## In2IrMg4Pt [No. 187]
MACE-MPA-0 (machine-learned potential) results
bulk modulus K: 80 GPa

## Mg5SSeTe3 [No. 160], -2.4% axial strain in the [1-100] direction
HSE06 results
c-axis lattice parameter: 54.13 Å
volumetric mass density: 3.468 g/cm3
nearest-neighbor distance averaged over all atoms: 2.613 Å
shortest bond length from S to its first coordination sphere: 2.440 Å
longest center-to-vertex distance in the S coordination polyhedron: 2.597 Å
avg. transverse strain ε_T: 0.786 %

## CdMg2S2Te [No. 36], +4.5% isotropic strain within the (001) plane
PBEsol results
E_strained − E_unstrained: 23.47 meV per atom
mean in-plane stress σ_∥ (positive = tensile): 3.042 GPa

## NaLiNb2Te4 [P-3m1]
PET-OMat-S (machine-learned potential) results
formation enthalpy: -0.67 eV/atom

## CGaTi3 [No. 221]
HSE06 results
lowest optical phonon frequency at Γ (imaginary shown as negative): 168.0 cm⁻¹

## low-temperature monoclinic BaBiO3 [P21/c]
r²SCAN results
shortest bond length from Bi to its first coordination sphere: 2.132 Å
longest center-to-vertex distance in the Bi coordination polyhedron: 2.305 Å

## Br6MgSn [No. 148]
HSE06 results
volumetric mass density: 4.428 g/cm3
nearest-neighbor distance averaged over all atoms: 2.640 Å
unit-cell edge length a: 6.690 Å
c-axis lattice parameter: 18.07 Å
average of the 2 shortest interatomic distances from the Br site: 2.667 Å

## Hg2MgTe6Zn3 [No. 25]
SCAN+rVV10 results
electron band mass: 0.06 m0

## NSc4Ti2 [No. 139]
PBEsol results
density of states N(E) averaged over approximately E_F ± 0.2 eV: 1.500 states/eV per atom
spin polarization near E_F: 3.75 %
maximum local spin moment: 0.912 Bohr magnetons

## In3GaN4 [R-3m], at 7.5 GPa
optB88-vdW results
calculated direct band gap: 0.700 eV

## CoPt3 [P4/mmm]
rSCAN results
remark: without LO-TO splitting
maximum zone-center phonon frequency (no LO-TO splitting): 240 cm⁻¹

## AgAlO4Si [No. 82]
PBEsol results
electron band mass: 0.44 m0